{"compound": "amorphous HfO2 with 6.7 OH per nm²", "system": "reaction HfCl4 → HfCl3* + Cl* at a full inhibitor layer of pinacolborane (bound by HBpin + H* → BC6H12O2* + H2; 3.3 per nm²), less one molecule per cell,, 1.19 nm² cell", "method": "optB88-vdW//r2SCAN+rVV10", "remark": "not checked against measurements; one patch of a glass that a learned potential made", "reaction energy (from the separated reactants to the adsorbed products) [eV]": -1.20}
{"compound": "a-Ta₂O₅ (4.7 OH/nm²)", "system": "reaction O-H* + Ru(cymene)(chd) → O-Ru(chd)(cymene·H)* (Ru(cymene)(chd) = (1,3-cyclohexadiene)(p-cymene)ruthenium), 1.27 nm² cell", "method": "rev-vdW-DF2//r2SCAN+rVV10", "remark": "r2SCAN+rVV10 missed its lab check on barriers; a lower path may exist; one patch of a glass that a learned potential made; the slab has a lower form", "activation barrier (from the adsorbed state) [eV]": 1.48, "transition-state energy (relative to the separated reactants) [eV]": 0.28}
{"compound": "W(110) (clean surface)", "system": "H2O adsorbed on a full inhibitor layer of octylphosphonic acid (bound by OctPO3H2 → PC8H18O3* + ½ H2; 5.4 per nm²), 1.48 nm² cell, gas at 10 Pa", "method": "transition-state theory on r2SCAN+rVV10", "remark": "this method missed its lab check on layers' densities and losses", "log10 of the equilibrium fractional coverage by the intact molecule, ignoring reactions (250 °C)": -7.7}
{"compound": "Ru(0001) (clean surface)", "system": "reaction Hf(NMe2)4 → C8H23HfN4* + H* (by C-H scission; Hf(NMe2)4 = tetrakis(dimethylamido)hafnium) at a full inhibitor layer of 1,3-diisopropylimidazol-2-ylidene (bound by IiPr → C9H15N2* + ½ H2; 1.9 per nm²), less one molecule per cell,, 1.57 nm² cell", "method": "optB88-vdW//r2SCAN+rVV10", "remark": "not checked against measurements; the top may be a constrained point on the way into the layer", "transition-state energy (relative to the separated reactants) [eV]": -0.94, "shift of the transition-state energy by the inhibitor (inhibited less uninhibited surface, each at its best site) [eV]": 1.79}
{"compound": "amorphous WO3 with 4.1 OH per nm² (a model of tungsten's native oxide), carrying the product of O-H* + Ru(dmpd)2 → O-Ru(dmpd)* + Hdmpd", "system": "H2 adsorbed, 1.46 nm² cell", "method": "optB88-vdW//r2SCAN+rVV10", "remark": "not checked against measurements; one patch of a glass that a learned potential made; the precursor's own reaction is doubtful", "molecular adsorption energy (negative if bound) [eV]": -0.41}
{"compound": "TiN(100) (clean surface)", "system": "reaction [C4H10O3Si]H* + RuO4 → [C4H10O3Si]ORuO2(OH)* at a full inhibitor layer of butyltrihydroxysilane (bound by Si(nBu)(OH)3 → SiC4H11O3* + ½ H2; 5.6 per nm²), 1.78 nm² cell", "method": "rev-vdW-DF2//r2SCAN+rVV10", "remark": "not checked against measurements", "transition-state energy (relative to the separated reactants) [eV]": 0.70, "activation barrier (from the adsorbed state) [eV]": 1.19, "reaction energy (from the separated reactants to the adsorbed products) [eV]": -1.24}
{"compound": "0.50 ML O/Mo(110) in the (2×1) phase (3-fold hollow sites)", "system": "tricarbonyl(trimethylenemethane)ruthenium adsorbed on a full inhibitor layer of butanethiol (bound by BuSH → C4H9S* + ½ H2; 5.0 per nm²), 1.82 nm² cell", "method": "rev-vdW-DF2//r2SCAN+rVV10", "remark": "not checked against measurements", "molecular adsorption energy (negative if bound) [eV]": -0.48}
{"compound": "methylated amorphous SiO2 (a model of SiOCH), with 2.8 Si-CH3 and 1.4 OH per nm², carrying the product of O-H* + Mo(MeCp)(CO)2(NO) → O-Mo(CO)2(NO)* + MeCpH", "system": "reaction Mo(CO)2(NO)* + H2 → Mo(CO)(NO)(H2)* + CO, 1.45 nm² cell, gas at 10 Pa", "method": "transition-state theory on r2SCAN+rVV10", "remark": "not checked against measurements; a lower path may exist; one patch of a glass that a learned potential made; the slab may have a lower form", "Arrhenius activation energy of the reaction from the adsorbed state (250 °C) [eV]": 1.90, "log10 of the prefactor of the reaction from the adsorbed state in s⁻¹ (250 °C)": 13.0, "log10 of the rate constant of the reaction from the adsorbed state in s⁻¹ (250 °C)": -5.4, "log10 of the reverse rate constant in s⁻¹ (250 °C)": 5.7, "log10 of the reaction probability per collision (250 °C)": -20.2}
{"compound": "Si(100)-(2×1), with one H on each dimer atom, carrying the product of Si-H* + Ru(EtCp)(dmpd) → Si-Ru(EtCp)* + Hdmpd", "system": "H2 adsorbed, 1.18 nm² cell, gas at 10 Pa", "method": "transition-state theory on rev-vdW-DF2//r2SCAN+rVV10", "remark": "not checked against measurements; the reference surface relaxed to a lower form", "log10 of the equilibrium fractional coverage by the intact molecule, ignoring reactions (250 °C)": -4.9}
{"compound": "a-Al₂O₃ (7.2 OH/nm²)", "system": "reaction O-H* + InCp → O-In* + CpH (InCp = (cyclopentadienyl)indium) at a full inhibitor layer of (dimethylamino)trimethylsilane (bound by SiMe3(NMe2) + H* → SiC3H9* + C2H7N; 2.7 per nm²), less one molecule per cell,, 1.11 nm² cell", "method": "ωB97M-V//r2SCAN+rVV10", "remark": "not checked against measurements; one patch of a glass that a learned potential made; the slab has a lower form", "transition-state energy (relative to the separated reactants) [eV]": 0.05, "activation barrier (from the adsorbed state) [eV]": 1.04, "shift of the transition-state energy by the inhibitor (inhibited less uninhibited surface, each at its best site) [eV]": -0.01, "reaction energy (from the separated reactants to the adsorbed products) [eV]": -1.29, "reaction energy (from the separated reactants to the separated products) [eV]": -0.62}
{"compound": "bare W(110) against SiOCH (modelled by methylated amorphous SiO₂ with 2.8 Si-CH₃ and 1.4 OH per nm²)", "system": "initial uptake of WF6 with no inhibitor, precursor at 10 Pa", "method": "transition-state theory on optB88-vdW//r2SCAN+rVV10 (no better than guessing on published processes)", "remark": "r2SCAN+rVV10 missed its lab check on sticking probabilities; first steps on ideal surfaces, not a film's selectivity; one patch of a glass that a learned potential made; the slab may have a lower form; this approach missed its lab check on selectivity", "log10 of the uptake rate on W(110) over that on SiOCH (250 °C)": 8.3, "log10 of the uptake rate on W(110) over that on SiOCH (400 °C)": 7.4, "log10 of the uptake rate on W(110) over that on SiOCH (550 °C)": 6.8}
{"compound": "OH-terminated disordered RuO₂ layer on Ru(0001) at 3.8 OH/nm², modelling native ruthenium oxide", "system": "bis(ethylcyclopentadienyl)ruthenium adsorbed on a full inhibitor layer of butanethiol (bound by BuSH + OH* → C4H9S* + H2O; 3.8 per nm²), less one molecule per cell,, 1.57 nm² cell, gas at 10 Pa", "method": "transition-state theory on r2SCAN+rVV10", "remark": "not checked against measurements; its electronic state is in doubt; one patch of a glass that a learned potential made; the reference layer relaxed to a lower form; with estimated vibrations", "log10 of the equilibrium fractional coverage by the intact molecule, ignoring reactions (250 °C)": -6.4}